formula & space group & theory & result \\
\hline
BiRh3O6 & C2/m & r²SCAN & calculated density 7.74 g/cm^3; E_compound − E_competing phases 92 meV per atom; cohesive energy per atom 4.48 eV atom⁻¹ \\
SnMoO2 & C2/m & r2SCAN, from the optical spectrum & ħω_p (Drude) 5.17 eV \\